{"formula": "MnTeSe4", "sg": "C2/m, #12", "xc": "r²SCAN+rVV10", "highest phonon frequency [cm-1]": 262, "mean phonon frequency [cm-1]": 136, "Debye temperature of the mean phonon frequency [K]": 260, "widest phonon gap [cm-1]": 0, "zero point energy [meV/atom]": 25.2, "isochoric specific heat at 298 K [J/(g K)]": 0.288}
{"formula": "BaTiTeO6", "sg": "P312, #149", "xc": "r2SCAN meta-GGA", "highest phonon frequency [cm-1]": 724, "highest longitudinal phonon frequency at gamma [cm-1]": 724, "mean phonon frequency [cm-1]": 371, "Debye temperature of the mean phonon frequency [K]": 711, "widest phonon gap [cm-1]": 40, "zero point energy [meV/atom]": 69.0}
{"formula": "calcium tin oxide CaSn2O5", "sg": "Cmcm, #63", "xc": "r2SCAN meta-GGA", "highest phonon frequency [cm-1]": 749, "highest longitudinal phonon frequency at gamma [cm-1]": 748, "mean phonon frequency [cm-1]": 354, "Debye temperature of the mean phonon frequency [K]": 680, "widest phonon gap [cm-1]": 0, "zero point energy [meV/atom]": 65.9}
{"formula": "Cs2Te", "sg": "Pnma", "xc": "r²SCAN+rVV10", "highest phonon frequency [cm-1]": 112, "highest longitudinal phonon frequency at gamma [cm-1]": 112, "mean phonon frequency [cm-1]": 55, "Debye temperature of the mean phonon frequency [K]": 106, "widest phonon gap [cm-1]": 0, "zero point energy [meV/atom]": 10.3}
{"formula": "yttrium copper cobalt oxide YCu3Co4O12", "sg": "Im-3, #204", "xc": "r²SCAN+U", "highest phonon frequency [cm-1]": 708, "highest longitudinal phonon frequency at gamma [cm-1]": 708, "mean phonon frequency [cm-1]": 424, "Debye temperature of the mean phonon frequency [K]": 813, "widest phonon gap [cm-1]": 86, "zero point energy [meV/atom]": 78.9}
{"formula": "high-pressure vanadyl pyrophosphate", "xc": "r²SCAN+U", "highest phonon frequency [cm-1]": 1297, "highest longitudinal phonon frequency at gamma [cm-1]": 1297, "mean phonon frequency [cm-1]": 508, "Debye temperature of the mean phonon frequency [K]": 975, "widest phonon gap [cm-1]": 106, "zero point energy [meV/atom]": 94.5}
{"formula": "YPSe2S2", "sg": "P-1", "xc": "r²SCAN+rVV10", "highest phonon frequency [cm-1]": 610, "highest longitudinal phonon frequency at gamma [cm-1]": 610, "mean phonon frequency [cm-1]": 219, "Debye temperature of the mean phonon frequency [K]": 420, "widest phonon gap [cm-1]": 112, "zero point energy [meV/atom]": 40.7}
{"formula": "samarium rhenium oxide Sm3ReO7", "sg": "Amm2, #38", "xc": "r2SCAN meta-GGA", "highest phonon frequency [cm-1]": 789, "mean phonon frequency [cm-1]": 318, "Debye temperature of the mean phonon frequency [K]": 609, "widest phonon gap [cm-1]": 29, "zero point energy [meV/atom]": 59.1, "isochoric specific heat at 298 K [J/(g K)]": 0.293}
{"formula": "Rb2NiF6", "sg": "Fm-3m", "xc": "r²SCAN+U", "highest phonon frequency [cm-1]": 675, "highest longitudinal phonon frequency at gamma [cm-1]": 675, "mean phonon frequency [cm-1]": 272, "Debye temperature of the mean phonon frequency [K]": 522, "widest phonon gap [cm-1]": 163, "zero point energy [meV/atom]": 50.6}
{"formula": "antiperovskite Sc3InN", "sg": "Pm-3m", "xc": "r2SCAN meta-GGA", "highest phonon frequency [cm-1]": 493, "mean phonon frequency [cm-1]": 248, "Debye temperature of the mean phonon frequency [K]": 476, "widest phonon gap [cm-1]": 91, "zero point energy [meV/atom]": 46.1, "isochoric specific heat at 298 K [J/(g K)]": 0.413}
{"formula": "silver vanadium fluoride Ag3VF8", "sg": "C222, #21", "xc": "r2SCAN meta-GGA", "remark": "has imaginary modes; may be too low, without LO-TO splitting", "highest phonon frequency [cm-1]": 656}
{"formula": "lanthanum magnesium ruthenium oxide La2MgRuO6", "sg": "R-3, #148", "xc": "r2SCAN meta-GGA", "highest phonon frequency [cm-1]": 711, "mean phonon frequency [cm-1]": 318, "Debye temperature of the mean phonon frequency [K]": 610, "widest phonon gap [cm-1]": 41, "zero point energy [meV/atom]": 59.1, "isochoric specific heat at 298 K [J/(g K)]": 0.401}
{"formula": "Dy2Fe2Si2C", "sg": "C2/m, #12", "xc": "r2SCAN meta-GGA", "highest phonon frequency [cm-1]": 850, "mean phonon frequency [cm-1]": 270, "Debye temperature of the mean phonon frequency [K]": 518, "widest phonon gap [cm-1]": 340, "zero point energy [meV/atom]": 50.2, "isochoric specific heat at 298 K [J/(g K)]": 0.294}
{"formula": "sulvanite-type copper tantalum sulfide", "sg": "P-43m, #215", "xc": "r2SCAN meta-GGA", "highest phonon frequency [cm-1]": 422, "highest longitudinal phonon frequency at gamma [cm-1]": 422, "mean phonon frequency [cm-1]": 205, "Debye temperature of the mean phonon frequency [K]": 394, "widest phonon gap [cm-1]": 143, "zero point energy [meV/atom]": 38.2}
{"formula": "GaSiSe", "sg": "R-3m, #166", "xc": "r²SCAN+rVV10", "highest phonon frequency [cm-1]": 515, "mean phonon frequency [cm-1]": 221, "Debye temperature of the mean phonon frequency [K]": 425, "widest phonon gap [cm-1]": 80, "zero point energy [meV/atom]": 41.2, "isochoric specific heat at 298 K [J/(g K)]": 0.376}
{"formula": "Hg2CdSe2S", "sg": "Cmc21", "xc": "r²SCAN+rVV10", "remark": "may be too low, without LO-TO splitting", "highest phonon frequency [cm-1]": 280}
{"formula": "barium strontium magnesium arsenide BaSrMgAs2", "sg": "Cmc21, #36", "xc": "r²SCAN+rVV10", "highest phonon frequency [cm-1]": 287, "highest longitudinal phonon frequency at gamma [cm-1]": 287, "mean phonon frequency [cm-1]": 137, "Debye temperature of the mean phonon frequency [K]": 262, "widest phonon gap [cm-1]": 24, "zero point energy [meV/atom]": 25.4}
{"formula": "MgZn3(CO3)4", "sg": "R-3, #148", "xc": "r2SCAN meta-GGA", "highest phonon frequency [cm-1]": 1584, "highest longitudinal phonon frequency at gamma [cm-1]": 1584, "mean phonon frequency [cm-1]": 571, "Debye temperature of the mean phonon frequency [K]": 1095, "widest phonon gap [cm-1]": 306, "zero point energy [meV/atom]": 106.2}
{"formula": "LiNbO3-type ZnSnO3", "sg": "R3c", "xc": "r2SCAN meta-GGA", "highest phonon frequency [cm-1]": 705, "highest longitudinal phonon frequency at gamma [cm-1]": 705, "mean phonon frequency [cm-1]": 346, "Debye temperature of the mean phonon frequency [K]": 663, "widest phonon gap [cm-1]": 27, "zero point energy [meV/atom]": 64.3}
{"formula": "scandium indium sulfide ScInS3", "sg": "Cmc21, #36", "xc": "r²SCAN+rVV10", "highest phonon frequency [cm-1]": 406, "highest longitudinal phonon frequency at gamma [cm-1]": 406, "mean phonon frequency [cm-1]": 209, "Debye temperature of the mean phonon frequency [K]": 400, "widest phonon gap [cm-1]": 0, "zero point energy [meV/atom]": 38.8}
{"formula": "LaBiV2O8", "sg": "I-4m2", "xc": "r2SCAN meta-GGA", "highest phonon frequency [cm-1]": 937, "highest longitudinal phonon frequency at gamma [cm-1]": 937, "mean phonon frequency [cm-1]": 354, "Debye temperature of the mean phonon frequency [K]": 678, "widest phonon gap [cm-1]": 262, "zero point energy [meV/atom]": 65.8}
{"formula": "mercury cadmium selenide HgCdSe2", "sg": "P-4m2, #115", "xc": "r²SCAN+rVV10", "remark": "may be too low, without LO-TO splitting", "highest phonon frequency [cm-1]": 195}
{"formula": "BaNd2ZnS5", "sg": "I4/mcm", "xc": "r2SCAN meta-GGA", "highest phonon frequency [cm-1]": 399, "highest longitudinal phonon frequency at gamma [cm-1]": 399, "mean phonon frequency [cm-1]": 168, "Debye temperature of the mean phonon frequency [K]": 322, "widest phonon gap [cm-1]": 54, "zero point energy [meV/atom]": 31.2}
{"formula": "xenotime holmium phosphate", "xc": "r2SCAN meta-GGA", "highest phonon frequency [cm-1]": 1189, "highest longitudinal phonon frequency at gamma [cm-1]": 1189, "mean phonon frequency [cm-1]": 481, "Debye temperature of the mean phonon frequency [K]": 923, "widest phonon gap [cm-1]": 300, "zero point energy [meV/atom]": 89.5}
{"formula": "cesium hexafluoroplatinate(IV)", "sg": "P-3m1, #164", "xc": "r2SCAN meta-GGA", "highest phonon frequency [cm-1]": 593, "highest longitudinal phonon frequency at gamma [cm-1]": 593, "mean phonon frequency [cm-1]": 235, "Debye temperature of the mean phonon frequency [K]": 451, "widest phonon gap [cm-1]": 257, "zero point energy [meV/atom]": 43.7}
{"formula": "cesium cadmium chloride Cs3CdCl5", "sg": "I4/mcm, #140", "xc": "r²SCAN+rVV10", "highest phonon frequency [cm-1]": 288, "highest longitudinal phonon frequency at gamma [cm-1]": 288, "mean phonon frequency [cm-1]": 102, "Debye temperature of the mean phonon frequency [K]": 196, "widest phonon gap [cm-1]": 117, "zero point energy [meV/atom]": 19.0}
{"formula": "europium ruthenium silicide EuRu2Si2", "sg": "I4/mmm, #139", "xc": "r2SCAN meta-GGA", "highest phonon frequency [cm-1]": 405, "mean phonon frequency [cm-1]": 229, "Debye temperature of the mean phonon frequency [K]": 438, "widest phonon gap [cm-1]": 89, "zero point energy [meV/atom]": 42.5, "isochoric specific heat at 298 K [J/(g K)]": 0.270}
{"formula": "W2NCl8", "sg": "P-1, #2", "xc": "r²SCAN+U+rVV10", "highest phonon frequency [cm-1]": 707, "highest longitudinal phonon frequency at gamma [cm-1]": 707, "mean phonon frequency [cm-1]": 211, "Debye temperature of the mean phonon frequency [K]": 405, "widest phonon gap [cm-1]": 280, "zero point energy [meV/atom]": 39.3}
{"formula": "yavapaiite-type BaGe(PO4)2", "xc": "r2SCAN meta-GGA", "highest phonon frequency [cm-1]": 1221, "highest longitudinal phonon frequency at gamma [cm-1]": 1221, "mean phonon frequency [cm-1]": 493, "Debye temperature of the mean phonon frequency [K]": 947, "widest phonon gap [cm-1]": 235, "zero point energy [meV/atom]": 91.8}
{"formula": "K2CdP2O7", "sg": "C2/c, #15", "xc": "r2SCAN meta-GGA", "highest phonon frequency [cm-1]": 1228, "highest longitudinal phonon frequency at gamma [cm-1]": 1228, "mean phonon frequency [cm-1]": 424, "Debye temperature of the mean phonon frequency [K]": 814, "widest phonon gap [cm-1]": 136, "zero point energy [meV/atom]": 78.9}
{"formula": "praseodymium cadmium phosphide PrCd3P3", "sg": "P63/mmc, #194", "xc": "r2SCAN meta-GGA", "highest phonon frequency [cm-1]": 357, "highest longitudinal phonon frequency at gamma [cm-1]": 321, "mean phonon frequency [cm-1]": 161, "Debye temperature of the mean phonon frequency [K]": 310, "widest phonon gap [cm-1]": 27, "zero point energy [meV/atom]": 30.0}
{"formula": "barium magnesium antimonide Ba3Mg2Sb4", "sg": "C2/m, #12", "xc": "r²SCAN+rVV10", "remark": "may be too low, without LO-TO splitting", "highest phonon frequency [cm-1]": 251}